Relaxed structures from a DFT study of atomic F adsorbed on Pt(111)

They can include metastable forms and reference structures, such as a clean host or a free molecule. Learned potentials proposed many of the starting structures, and made any amorphous part.

A slab (FPt76), relaxed in rev-vdW-DF2 with the first 38 atoms held:
77
Lattice="12.1874 0 0 -6.0937 10.5546 0 0 0 22.5" pbc="T T F"
Pt 0 0 6
Pt 4.811 0.555 6
Pt 9.622 1.111 6
Pt 2.245 1.667 6
Pt 7.056 2.222 6
Pt -0.321 2.777 6
Pt 4.49 3.333 6
Pt 9.301 3.889 6
Pt 1.924 4.444 6
Pt 6.735 5 6
Pt -0.641 5.555 6
Pt 4.169 6.111 6
Pt -3.207 6.666 6
Pt 1.604 7.222 6
Pt 6.414 7.777 6
Pt -0.962 8.333 6
Pt 3.849 8.888 6
Pt -3.528 9.444 6
Pt 1.283 9.999 6
Pt 3.207 0.37 8.283
Pt 8.018 0.926 8.283
Pt 0.641 1.481 8.283
Pt 5.452 2.037 8.283
Pt 10.263 2.592 8.283
Pt 2.886 3.148 8.283
Pt 7.697 3.703 8.283
Pt 0.321 4.259 8.283
Pt 5.132 4.814 8.283
Pt -2.245 5.37 8.283
Pt 2.566 5.925 8.283
Pt 7.377 6.481 8.283
Pt 0 7.036 8.283
Pt 4.811 7.592 8.283
Pt -2.566 8.147 8.283
Pt 2.245 8.703 8.283
Pt -5.132 9.258 8.283
Pt -0.321 9.814 8.283
Pt 4.49 10.369 8.283
Pt 1.608 0.186 10.535
Pt 6.418 0.741 10.539
Pt 11.23 1.294 10.54
Pt 3.848 1.853 10.534
Pt 8.662 2.402 10.542
Pt 1.283 2.963 10.541
Pt 6.096 3.516 10.541
Pt -1.282 4.07 10.535
Pt 3.53 4.629 10.541
Pt 8.343 5.178 10.535
Pt 0.966 5.739 10.539
Pt 5.778 6.294 10.541
Pt 3.215 7.407 10.534
Pt -4.165 7.96 10.539
Pt 5.46 9.072 10.541
Pt 2.894 10.18 10.535
Pt -1.595 6.86 10.567
Pt 0.636 8.516 10.569
Pt -1.913 9.62 10.569
Pt 0.005 0.011 12.836
Pt 4.816 0.593 12.819
Pt 9.636 1.119 12.836
Pt 2.252 1.677 12.834
Pt 7.068 2.235 12.837
Pt -0.312 2.779 12.837
Pt 4.5 3.347 12.836
Pt 9.308 3.892 12.835
Pt 1.936 4.448 12.836
Pt 6.739 5.008 12.834
Pt -0.629 5.534 12.82
Pt 4.183 6.115 12.836
Pt -3.219 6.656 12.819
Pt 1.638 7.217 12.819
Pt 6.418 7.785 12.836
Pt 3.863 8.895 12.835
Pt -3.545 9.462 12.82
Pt 1.313 10.024 12.818
Pt -0.956 8.339 12.897
F -0.945 8.354 14.868

A slab (FPt76), relaxed in rev-vdW-DF2 with the first 38 atoms held:
77
Lattice="12.1874 0 0 -6.0937 10.5546 0 0 0 22.5" pbc="T T F"
Pt 0 0 6
Pt 4.811 0.555 6
Pt 9.622 1.111 6
Pt 2.245 1.667 6
Pt 7.056 2.222 6
Pt -0.321 2.777 6
Pt 4.49 3.333 6
Pt 9.301 3.889 6
Pt 1.924 4.444 6
Pt 6.735 5 6
Pt -0.641 5.555 6
Pt 4.169 6.111 6
Pt -3.207 6.666 6
Pt 1.604 7.222 6
Pt 6.414 7.777 6
Pt -0.962 8.333 6
Pt 3.849 8.888 6
Pt -3.528 9.444 6
Pt 1.283 9.999 6
Pt 3.207 0.37 8.283
Pt 8.018 0.926 8.283
Pt 0.641 1.481 8.283
Pt 5.452 2.037 8.283
Pt 10.263 2.592 8.283
Pt 2.886 3.148 8.283
Pt 7.697 3.703 8.283
Pt 0.321 4.259 8.283
Pt 5.132 4.814 8.283
Pt -2.245 5.37 8.283
Pt 2.566 5.925 8.283
Pt 7.377 6.481 8.283
Pt 0 7.036 8.283
Pt 4.811 7.592 8.283
Pt -2.566 8.147 8.283
Pt 2.245 8.703 8.283
Pt -5.132 9.258 8.283
Pt -0.321 9.814 8.283
Pt 4.49 10.369 8.283
Pt 1.608 0.19 10.539
Pt 6.418 0.749 10.541
Pt 11.233 1.312 10.538
Pt 3.858 1.856 10.541
Pt 1.294 2.974 10.541
Pt 6.101 3.527 10.535
Pt -1.267 4.08 10.537
Pt 8.356 5.19 10.532
Pt 0.981 5.75 10.539
Pt 5.771 6.313 10.533
Pt -1.592 6.851 10.539
Pt 3.209 7.419 10.538
Pt -4.17 7.964 10.54
Pt 0.646 8.524 10.539
Pt 5.452 9.089 10.541
Pt -1.926 9.617 10.525
Pt 2.893 10.199 10.54
Pt 8.648 2.414 10.586
Pt 3.55 4.618 10.592
Pt 0.014 0.039 12.839
Pt 4.796 0.504 12.773
Pt 9.677 1.136 12.845
Pt 2.258 1.696 12.82
Pt 7.158 2.285 12.836
Pt -0.291 2.815 12.842
Pt 4.474 3.45 12.84
Pt 9.364 3.952 12.843
Pt 1.915 4.497 12.849
Pt 6.773 5.085 12.788
Pt -0.61 5.593 12.84
Pt 4.18 6.201 12.846
Pt -3.179 6.707 12.834
Pt 1.623 7.263 12.844
Pt 6.432 7.831 12.839
Pt -0.94 8.342 12.838
Pt 3.864 8.934 12.842
Pt -3.53 9.467 12.837
Pt 1.303 10.028 12.821
F 5.665 2.587 14.477

A slab (FPt76), relaxed in rev-vdW-DF2 with the first 38 atoms held:
77
Lattice="12.1874 0 0 -6.0937 10.5546 0 0 0 22.5" pbc="T T F"
Pt 0 0 6
Pt 4.811 0.555 6
Pt 9.622 1.111 6
Pt 2.245 1.667 6
Pt 7.056 2.222 6
Pt -0.321 2.777 6
Pt 4.49 3.333 6
Pt 9.301 3.889 6
Pt 1.924 4.444 6
Pt 6.735 5 6
Pt -0.641 5.555 6
Pt 4.169 6.111 6
Pt -3.207 6.666 6
Pt 1.604 7.222 6
Pt 6.414 7.777 6
Pt -0.962 8.333 6
Pt 3.849 8.888 6
Pt -3.528 9.444 6
Pt 1.283 9.999 6
Pt 3.207 0.37 8.283
Pt 8.018 0.926 8.283
Pt 0.641 1.481 8.283
Pt 5.452 2.037 8.283
Pt 10.263 2.592 8.283
Pt 2.886 3.148 8.283
Pt 7.697 3.703 8.283
Pt 0.321 4.259 8.283
Pt 5.132 4.814 8.283
Pt -2.245 5.37 8.283
Pt 2.566 5.925 8.283
Pt 7.377 6.481 8.283
Pt 0 7.036 8.283
Pt 4.811 7.592 8.283
Pt -2.566 8.147 8.283
Pt 2.245 8.703 8.283
Pt -5.132 9.258 8.283
Pt -0.321 9.814 8.283
Pt 4.49 10.369 8.283
Pt 1.611 0.186 10.534
Pt 6.419 0.739 10.539
Pt 3.857 1.851 10.54
Pt 1.291 2.96 10.535
Pt 6.099 3.52 10.535
Pt -1.279 4.074 10.539
Pt 3.533 4.628 10.539
Pt 8.339 5.186 10.534
Pt 0.965 5.736 10.541
Pt 5.774 6.297 10.541
Pt -1.601 6.85 10.541
Pt 3.208 7.404 10.535
Pt -4.167 7.963 10.541
Pt 0.646 8.512 10.535
Pt 5.456 9.073 10.539
Pt -1.919 9.628 10.541
Pt 11.22 1.296 10.569
Pt 8.672 2.399 10.57
Pt 2.896 10.194 10.566
Pt 4.816 0.567 12.836
Pt 2.261 1.677 12.835
Pt 7.041 2.243 12.821
Pt -0.289 2.805 12.818
Pt 4.497 3.348 12.835
Pt 9.308 3.929 12.82
Pt 1.941 4.455 12.835
Pt 6.744 5.013 12.834
Pt -0.628 5.571 12.836
Pt 4.18 6.115 12.836
Pt -3.196 6.682 12.836
Pt 1.612 7.228 12.834
Pt 6.428 7.784 12.835
Pt -0.957 8.344 12.834
Pt 3.863 8.87 12.819
Pt -3.513 9.451 12.835
Pt 1.273 9.992 12.819
Pt -6.058 10.553 12.82
Pt 9.629 1.118 12.899
F 9.646 1.129 14.87

A slab (FPt76), relaxed in rev-vdW-DF2 with the first 38 atoms held:
77
Lattice="12.1874 0 0 -6.0937 10.5546 0 0 0 22.5" pbc="T T F"
Pt 0 0 6
Pt 4.811 0.555 6
Pt 9.622 1.111 6
Pt 2.245 1.667 6
Pt 7.056 2.222 6
Pt -0.321 2.777 6
Pt 4.49 3.333 6
Pt 9.301 3.889 6
Pt 1.924 4.444 6
Pt 6.735 5 6
Pt -0.641 5.555 6
Pt 4.169 6.111 6
Pt -3.207 6.666 6
Pt 1.604 7.222 6
Pt 6.414 7.777 6
Pt -0.962 8.333 6
Pt 3.849 8.888 6
Pt -3.528 9.444 6
Pt 1.283 9.999 6
Pt 3.207 0.37 8.283
Pt 8.018 0.926 8.283
Pt 0.641 1.481 8.283
Pt 5.452 2.037 8.283
Pt 10.263 2.592 8.283
Pt 2.886 3.148 8.283
Pt 7.697 3.703 8.283
Pt 0.321 4.259 8.283
Pt 5.132 4.814 8.283
Pt -2.245 5.37 8.283
Pt 2.566 5.925 8.283
Pt 7.377 6.481 8.283
Pt 0 7.036 8.283
Pt 4.811 7.592 8.283
Pt -2.566 8.147 8.283
Pt 2.245 8.703 8.283
Pt -5.132 9.258 8.283
Pt -0.321 9.814 8.283
Pt 4.49 10.369 8.283
Pt 6.419 0.739 10.535
Pt 11.227 1.292 10.54
Pt 8.665 2.404 10.541
Pt 6.099 3.513 10.535
Pt -1.28 4.073 10.535
Pt 3.53 4.628 10.54
Pt 8.341 5.181 10.54
Pt 0.96 5.739 10.534
Pt 5.774 6.289 10.542
Pt -1.605 6.85 10.541
Pt 3.207 7.403 10.541
Pt -4.171 7.957 10.535
Pt 0.641 8.516 10.541
Pt 5.454 9.066 10.535
Pt -1.923 9.626 10.539
Pt 2.889 10.181 10.541
Pt 1.611 0.193 10.568
Pt 3.841 1.849 10.568
Pt 1.293 2.952 10.57
Pt 4.84 0.548 12.82
Pt 9.621 1.116 12.837
Pt 7.066 2.226 12.835
Pt -0.343 2.793 12.822
Pt 4.515 3.354 12.819
Pt 9.301 3.897 12.836
Pt 1.924 4.478 12.82
Pt 6.745 5.004 12.836
Pt -0.639 5.563 12.834
Pt 4.176 6.12 12.837
Pt -3.203 6.664 12.836
Pt 1.609 7.232 12.836
Pt 6.417 7.777 12.835
Pt -0.956 8.334 12.836
Pt 3.848 8.893 12.834
Pt -3.522 9.419 12.82
Pt 1.291 10 12.836
Pt 6.077 10.542 12.82
Pt 2.246 1.669 12.899
F 2.261 1.678 14.869
